Simulation summary

Formula	System	Method	Remark	Transition level above valence band of Si0.75Ge0.25 (0/-1) [eV]
Si dangling bond (backed by three Si) with Al in place of the Si near the interface of SiO2 on Si0.75Ge0.25(001) strained to Si	depth in Si<sub>0.75</sub>Ge<sub>0.25</sub> = 0.8 Å, relative to interface 2	HSE	one site in one model; one charge is only metastable; this method missed its lab check	1.12